Simulation summary

r2SCAN meta-GGA run on α-tantalum oxyphosphate finished: hole mass (in the ab plane) = 2.6 m_e, hole mass (along c) = 1.8 m_e
r²SCAN+rVV10 run on rhombohedral YInSe₂ [R3̄m, rhombohedral] finished: hole mass (in the ab plane) = 0.38 m_e, hole mass (along c) = 0.13 m_e
r2SCAN meta-GGA run on rhombohedral Sc₂(SeO₃)₃·3H₂O [R3c, rhombohedral] finished: hole mass (in the ab plane) = 15 m_e, hole mass (along c) = 10 m_e
r2SCAN meta-GGA run on trigonal HgRu₂O₆ [P3̄1m, trigonal] finished: hole mass (in the ab plane) = 1.0 m_e, hole mass (along c) = 1.8 m_e
r2SCAN meta-GGA run on monoclinic Na₂Ba₂B₁₀O₁₇(OH)₂ [C2, monoclinic] finished: hole mass (normal to the bc plane) = 8.7 m_e, hole mass (along b) = 25 m_e
r2SCAN meta-GGA run on monoclinic K₆H₅Cl [C2/m, monoclinic] finished: hole mass (at 4° from the normal to the ab plane) = 3.7 m_e, hole mass (at 4° from a) = 6.2 m_e, hole mass (along b) = 6.9 m_e
r²SCAN+U run on monoclinic NaMgTiCl₆ [C2/c, monoclinic] finished: hole mass (at 2° from a) = 3.7 m_e, hole mass (along b) = 17 m_e, hole mass (at 2° from the normal to the ab plane) = 25 m_e
r²SCAN+rVV10 run on triclinic C₁₆H₁₅BrN₂O [P1̄, triclinic] finished: hole mass (at 21° from [1−11]) = 2.6 m_e, hole mass (at 3° from b) = 12 m_e
r²SCAN+rVV10 run on 2H-gadolinium diiodide finished: hole mass (in the ab plane) = 0.95 m_e, hole mass (along c) = 1.4 m_e
r²SCAN+rVV10 run on trigonal RbDySnCl₆ [P312, trigonal] finished: hole mass (in the ab plane) = 6.6 m_e, hole mass (along c) = 8.8 m_e
r2SCAN meta-GGA run on orthorhombic YbCN₂ [Pnma, orthorhombic] finished: hole mass (along c) = 8.4 m_e, hole mass (along b) = 13 m_e
r²SCAN+rVV10 run on tetragonal Li₂BeBr₄ [I4̄2m, tetragonal] finished: hole mass (in the ab plane) = 3.4 m_e, hole mass (along c) = 6.8 m_e
r²SCAN+rVV10 run on C7H14BrNO [P-1] finished: hole mass (along a) = 2.3 m_e, hole mass (at 3° from [01−1]) = 40 m_e
r²SCAN+U run on orthorhombic MgNiSnO(PO₄)₂ [Pnma, orthorhombic] finished: hole mass (along b) = 1.3 m_e, hole mass (along a) = 10 m_e, hole mass (along c) = 37 m_e
r²SCAN+rVV10 run on K2PrBiS4 [P2/m] finished: hole mass (along a) = 0.41 m_e, hole mass (along b) = 3.3 m_e
r²SCAN+rVV10 run on orthorhombic C₇H₆N₂O₂S [Pna2₁, orthorhombic] finished: hole mass (along a) = 2.1 m_e, hole mass (along c) = 37 m_e
r²SCAN+rVV10 run on monoclinic CH₄N₆ [P2₁/c, monoclinic] finished: hole mass (along b) = 8.3 m_e, hole mass (along a) = 11 m_e
r²SCAN+U run on CaFe2Sb2(PO4)6 [R-3] finished: hole mass (in the ab plane) = 37 m_e, hole mass (along c) = 38 m_e
r²SCAN+U run on triclinic Li₅Fe₃Sn₂O₁₀ [P1̄, triclinic] finished: hole mass (at 3° from a) = 21 m_e
r²SCAN+U run on hexagonal Ba₃Fe₂TeO₉ [P6₃mc, hexagonal] finished: hole mass (in the ab plane) = 4.3 m_e
r²SCAN+U run on monoclinic AgNiF₄ [P2₁/c, monoclinic] finished: hole mass (along b) = 2.3 m_e, hole mass (at 20° from the normal to the bc plane) = 2.5 m_e, hole mass (at 20° from c) = 2.6 m_e
r²SCAN+rVV10 run on CsH2I [Pmmn] finished: hole mass (along b) = 2.0 m_e, hole mass (along a) = 3.0 m_e, hole mass (along c) = 3.5 m_e
r²SCAN+rVV10 run on Cs2SnAs2 [Ibam] finished: hole mass (along c) = 0.78 m_e, hole mass (along b) = 1.1 m_e, hole mass (along a) = 1.7 m_e
r²SCAN+rVV10 run on triclinic C₆H₁₄ClGdN₁₀O₇ [P1̄, triclinic] finished: hole mass (at 14° from c) = 11 m_e, hole mass (along a) = 23 m_e